Formula & Space group & System & Theory & Formation energy without structural relaxation [eV] & Change in total magnetic moment [Bohr magnetons] \\
\hline
hexagonal Ca$_5$Sb$_3$ & #193 & neutral calcium-site vacancy, 4d site at (1/3, 2/3, 0), Ca-rich limit & r2SCAN+rVV10 & 2.39 & -1.5 \\